{"formula": "bare In0.5Ga0.5As(110)", "case": "surface In atom (bonded to 3 As; 0.7 Å below the surface's top heavy atom; one of 3 alike)", "xc": "r2SCAN ΔSCF on r2SCAN+rVV10 geometries", "remark": "its lab check passed, but had no case like this; the alloy is an ordered stand-in; its calibration, in a metal, may not carry over", "core-level In 3d5/2 binding energy (from the vacuum level, calibrated to one measured line) [eV]": 449.34}
{"formula": "reduced-density amorphous SiO2", "case": "one triplet O2 molecule", "xc": "transition-state theory on r2SCAN+rVV10", "remark": "not checked against measurements; the glass is a bond-switching model; the search can miss sites where the gas takes an electron or reacts; uncertain by an order of magnitude or more; a real film may be far more permeable; in some cells the top is approximate, as no saddle converged, or what the saddle joins is unconfirmed", "log10 of the permeability in mol/(m s Pa) (dilute gas, 25 °C, median over 5 cells)": -10.8, "log10 of the permeability in mol/(m s Pa) (dilute gas, 200 °C, median over 5 cells)": -11.5, "log10 of the permeability in mol/(m s Pa) (dilute gas, 400 °C, median over 5 cells)": -11.9, "log10 of the permeability in mol/(m s Pa) (dilute gas, 900 °C, median over 5 cells)": -12.1}